{"compound": "the aqueous cleavage of the Si-Sn bond of SiH2(OH)-SnH3 (a cluster model of SiGeSn) by OH⁻", "system": "3 further explicit waters, etchant at 1 mol/L, associative path", "method": "PBE0-D3(BJ)/SMD//B3LYP-D4", "remark": "this method missed its lab check", "Gibbs free energy of the reactant complex relative to the separated reactants at 25 °C [kJ mol⁻¹]": -17.5, "free energy of TS1 (Si–O formation with H transfer) relative to the isolated reactants at 25 °C [kJ mol⁻¹]": 40.5, "Gibbs free energy at 25 °C of adduct intermediate Int1 referenced to the infinitely separated reactants [kJ mol⁻¹]": 15.0, "Gibbs free energy of TS2 (Si–Sn bond cleavage) relative to the separated reactants at 25 °C [kJ mol⁻¹]": 21.5, "G(INT2) − G(separated reactants) at 25 °C (bond broken, new group on the center) [kJ mol⁻¹]": -63.6, "Gibbs free energy change at 25 °C from the isolated reactants to the third transition state (transfer of hydrogen) [kJ mol⁻¹]": -24.3}
{"compound": "the aqueous cleavage of the Si-N bond of Si(OH)2F-NHSiH3 (a cluster model of silicon nitride) by HF", "system": "3 further explicit waters, etchant at 1 mol/L, associative path", "method": "LC-ωPBE-D3(BJ)/SMD//B3LYP-D4", "remark": "this method missed its lab check", "Gibbs free energy of the reactant complex relative to the separated reactants at 25 °C [kJ mol⁻¹]": 17.5, "free energy of TS1 with respect to the isolated reactants at 25 °C (Si–F formation with 2 H transfers) [kJ mol⁻¹]": 41.7, "Gibbs free energy at 25 °C of adduct intermediate Int1 referenced to the infinitely separated reactants [kJ mol⁻¹]": 21.7, "free energy of the hydrogen-transfer transition state TS2 with respect to the isolated reactants at 25 °C [kJ mol⁻¹]": 21.4, "relative free energy at 25 °C of the adduct formed as the second intermediate, with the sum of the isolated reactants set to zero [kJ mol⁻¹]": -14.3, "Gibbs free energy of TS3 (Si-N bond cleavage) relative to the separated reactants at 25 °C [kJ mol⁻¹]": 0.8}
{"compound": "aqueous cleavage of the Si-O bond of Si(CH2SiH3)(OH)2-OSiH3 (a cluster model of a low-k film or a silane's monolayer) by OH⁻", "system": "3 added explicit waters, c(etchant) = 1 mol/L, along the associative path", "method": "ωB97M-V/C-PCM//B3LYP-D4", "remark": "this method missed its lab check", "Gibbs free energy of the reactant complex relative to the separated reactants at 25 °C [kJ mol⁻¹]": -17.7, "ΔG‡(TS1) vs. separated reactants (Si–O formation, 25 °C) [kJ mol⁻¹]": 39.3, "G(adduct intermediate) − G(separated reactants) at 25 °C [kJ mol⁻¹]": 16.8, "Gibbs free energy of TS2 (Si–O bond cleavage) relative to the separated reactants at 25 °C [kJ mol⁻¹]": 32.5, "ΔG of the product complex vs. separated reactants (25 °C) [kJ mol⁻¹]": -18.2}
{"compound": "aqueous-phase water attack on the phosphosilicate glass (PSG) model cluster SiF3-OPO(OH)2 with rupture of the Si–O bond", "system": "model with 3 extra explicit waters, reacting associatively in pure water", "method": "LC-ωPBE-D3(BJ)/SMD//B3LYP-D4", "remark": "this method missed its lab check", "Gibbs free energy of the reactant complex relative to the separated reactants at 25 °C [kJ mol⁻¹]": -14.6, "ΔG‡(TS1) vs. separated reactants (Si–O formation, 25 °C) [kJ mol⁻¹]": -3.1, "Gibbs free energy at 25 °C of adduct intermediate Int1 referenced to the infinitely separated reactants [kJ mol⁻¹]": -31.1, "free energy of the hydrogen-transfer transition state TS2 with respect to the isolated reactants at 25 °C [kJ mol⁻¹]": -25.0, "relative free energy at 25 °C of the adduct formed as the second intermediate, with the sum of the isolated reactants set to zero [kJ mol⁻¹]": -43.3, "Gibbs free energy of TS3 (Si-O bond cleavage) relative to the separated reactants at 25 °C [kJ mol⁻¹]": -19.1}
{"compound": "breaking of the Si–O bond in the SiO2 model compound Si(OH)F2-OSiH3 by HF combined with HCl under aqueous conditions", "system": "microsolvated by 3 additional H2O, c(preassociated etchant) = 1 mol/L, associative path", "method": "PBE0-D3(BJ)/SMD//B3LYP-D4", "remark": "this method missed its lab check", "Gibbs free energy of the reactant complex relative to the separated reactants at 25 °C [kJ mol⁻¹]": 20.5, "free energy of TS1 (Si–F formation with H transfer) relative to the isolated reactants at 25 °C [kJ mol⁻¹]": 51.3, "G(adduct intermediate) − G(separated reactants) at 25 °C [kJ mol⁻¹]": 30.6, "G(TS2) − G(separated reactants) for Si–O bond breaking with H transfer at 25 °C [kJ mol⁻¹]": 46.6, "ΔG of the product complex vs. separated reactants (25 °C) [kJ mol⁻¹]": 19.1}
{"compound": "the aqueous oxidation of the Ge-Ge bond of Ge(GeH3)3-GeH3 (a cluster model of germanium) by peracetic acid", "system": "3 further explicit waters, etchant at 1 mol/L, one-step oxidation", "method": "ωB97M-V/SMD//B3LYP-D4", "remark": "this method missed its lab check", "Gibbs free energy of the reactant complex relative to the separated reactants at 25 °C [kJ mol⁻¹]": 24.2, "ΔG of the product complex vs. separated reactants (25 °C) [kJ mol⁻¹]": -320.9}
{"compound": "Si–O bond cleavage by aqueous HF2⁻ at SiF2-O in the SiF2O(SiH2O)2 ring (a cluster model of strained SiO2)", "system": "3 added explicit waters, c(etchant) = 1 mol/L, along the associative path", "method": "ωB97M-V/SMD//B3LYP-D4", "remark": "this method missed its lab check", "Gibbs free energy of the reactant complex relative to the separated reactants at 25 °C [kJ mol⁻¹]": 16.3, "ΔG‡(TS1) vs. separated reactants (Si–F formation, 25 °C) [kJ mol⁻¹]": 18.1, "Gibbs free energy at 25 °C of adduct intermediate Int1 referenced to the infinitely separated reactants [kJ mol⁻¹]": 4.2, "G(TS2) − G(separated reactants) for the Si–O bond-forming and H-transfer step at 25 °C [kJ mol⁻¹]": 15.6, "relative free energy at 25 °C of the adduct formed as the second intermediate, with the sum of the isolated reactants set to zero [kJ mol⁻¹]": -1.6, "Gibbs free energy of TS3 (2 H transfers) relative to the separated reactants at 25 °C [kJ mol⁻¹]": 11.6}
{"compound": "the aqueous cleavage of the Si-Si bond of SiH2(OH)-Si(SiH3)(GeH3)2 (a cluster model of SiGe) by F⁻", "system": "3 further explicit waters, etchant at 1 mol/L, associative path", "method": "r2SCAN-D4/SMD//B3LYP-D4", "remark": "this method missed its lab check", "Gibbs free energy of the reactant complex relative to the separated reactants at 25 °C [kJ mol⁻¹]": 17.0, "ΔG‡(TS1) vs. separated reactants (Si–F formation, 25 °C) [kJ mol⁻¹]": 41.0, "Gibbs free energy at 25 °C of adduct intermediate Int1 referenced to the infinitely separated reactants [kJ mol⁻¹]": 31.7, "G_rel of the second TS (Si–Si bond rupture, 25 °C, zero at the isolated reactants) [kJ mol⁻¹]": 48.5, "G(INT2) − G(separated reactants) at 25 °C (bond broken, new group on the center) [kJ mol⁻¹]": 17.2, "Gibbs free energy change at 25 °C from the isolated reactants to the third transition state (transfer of hydrogen) [kJ mol⁻¹]": 12.0}